When Hf₃GeSi₅ (Cmcm) is calculated with DFT-r2SCAN, the smallest principal plasma frequency is 2.44 eV, the maximum plasma frequency over all directions is 4.16 eV, the plasma frequency for light polarized along a is 3.64 eV, the plasma energy along the b direction is 2.44 eV, the c-axis plasma frequency is 4.16 eV and the rms group velocity of electrons at the Fermi energy is 5.94 10⁵ m/s.

When Ti3Au2N2 (P-3m1) is calculated with DFT-r2SCAN, the smallest principal plasma frequency is 2.64 eV, the maximum plasma frequency over all directions is 2.73 eV, the plasma frequency for light polarized along a is 2.73 eV, the plasma energy along the b direction is 2.73 eV, the c-axis plasma frequency is 2.64 eV and the rms group velocity of electrons at the Fermi energy is 2.73 10⁵ m/s.